Simulation summary

r²SCAN predicts that TiNbGe (I4/mmm) has a real part of the dielectric constant at a wavelength of 633 nm of -4.0 and an imaginary part of the dielectric constant at a wavelength of 633 nm of 21.
r²SCAN gives ScVB4 (P6/mmm) a real part of the dielectric constant at a wavelength of 633 nm of -0.42 and an imaginary part of the dielectric constant at a wavelength of 633 nm of 25.